First-principles data

compound & space group & system & method & remark & result \\
\hline
orthorhombic WPt$_{2}$Co & Cmcm, #63 & - & PBEsol & - & density of states N(E) averaged over approximately E$_{F}$ ± 0.2 eV 0.892 states/eV per atom; spin polarization near E$_{F}$ -35.95 %; maximum spin magnetic moment on a single atom 0.433 μB \\
cubic HfTiF$_{6}$ & Fm$\bar{3}$m, #225 & - & r2SCAN & - & density of states N(E) averaged over approximately E$_{F}$ ± 0.2 eV 0.777 states/eV per atom; spin polarization near E$_{F}$ 100 %; maximum spin magnetic moment on a single atom 1.626 μB \\
tetragonal Pt$_{4}$Ag$_{3}$Sn & I4/mmm, #139 & under biaxial strain of -1.2% in the (110) plane & PBEsol & doubtful: the k-mesh, or the interpolation on it, may be too coarse & density of states N(E) averaged over approximately E$_{F}$ ± 0.2 eV 0.340 states/eV per atom \\
tetragonal BaMgCu & P4/nmm, #129 & under biaxial strain of +2% in the (001) plane & HSE12s & - & density of states N(E) averaged over approximately E$_{F}$ ± 0.2 eV 0.693 states/eV per atom \\
orthorhombic TiRuNi$_{3}$Al$_{3}$ & Amm2, #38 & +1.6% strain along [100], no Poisson relaxation & PBEsol & - & density of states N(E) averaged over approximately E$_{F}$ ± 0.2 eV 0.628 states/eV per atom; strain energy 2.874 meV per atom; uniaxial stress σ (positive in tension) 4.929 GPa \\
tetragonal Ru$_{3}$CoNi$_{4}$ & P4/mmm, #123 & - & OFR2 & - & density of states N(E) averaged over approximately E$_{F}$ ± 0.2 eV 1.410 states/eV per atom; spin polarization near E$_{F}$ -24.76 %; maximum spin magnetic moment on a single atom 1.817 μB \\
rhombohedral Sc$_{4}$AuAg$_{2}$In & R$\bar{3}$m, #166 & - & LDA & - & density of states N(E) averaged over approximately E$_{F}$ ± 0.2 eV 0.949 states/eV per atom \\
tetragonal Hf$_{4}$CuAl & P4/mmm, #123 & - & r2SCAN & - & density of states N(E) averaged over approximately E$_{F}$ ± 0.2 eV 0.636 states/eV per atom \\
Nb6CuP2 & P-62m & - & PBEsol & - & density of states N(E) averaged over approximately E$_{F}$ ± 0.2 eV 0.804 states/eV per atom; isotropic shear modulus μ (Hill approximation) 54.69 GPa; VRH-averaged elastic modulus E 150.9 GPa; elastic constant C$_{11}$ 271.1 GPa; elastic constant C$_{12}$ 218.7 GPa; elastic constant C$_{13}$ 149.9 GPa \\
φ-AgIn$_{2}$ & - & +1% uniaxial deformation along [110] & r²SCAN+D3(BJ)-ATM+SOC & - & density of states N(E) averaged over approximately E$_{F}$ ± 0.2 eV 0.379 states/eV per atom \\
orthorhombic La$_{2}$YBiTe$_{2}$ & Imm2, #44 & +2.4% uniaxial deformation along [001] & r²SCAN+SOC & - & density of states N(E) averaged over approximately E$_{F}$ ± 0.2 eV 0.558 states/eV per atom \\
monoclinic Lu$_{4}$PAsSb$_{2}$ & P2/m, #10 & - & vdW-DF-C09 & - & density of states N(E) averaged over approximately E$_{F}$ ± 0.2 eV 0.157 states/eV per atom \\
Ti6PtAl2 & P-62m & on the lattice of Hf6PtAl2 & r2SCAN & - & density of states N(E) averaged over approximately E$_{F}$ ± 0.2 eV 1.123 states/eV per atom \\
monoclinic W$_{5}$Mo & C2/m, #12 & under biaxial strain of +3.6% in the (100) plane & r2SCAN & - & density of states N(E) averaged over approximately E$_{F}$ ± 0.2 eV 0.447 states/eV per atom; strain energy 72.14 meV per atom; mean in-plane normal stress in the tension-positive convention 19.38 GPa \\
tetragonal CrIr$_{4}$Rh$_{2}$Pd & P$\bar{4}$m2, #115 & - & r²SCAN-L & - & density of states N(E) averaged over approximately E$_{F}$ ± 0.2 eV 0.981 states/eV per atom; spin polarization near E$_{F}$ 10.60 %; maximum spin magnetic moment on a single atom 1.595 μB \\
orthorhombic CoNi$_{5}$Si$_{3}$ & Amm2, #38 & - & PBEsol & - & density of states N(E) averaged over approximately E$_{F}$ ± 0.2 eV 0.500 states/eV per atom \\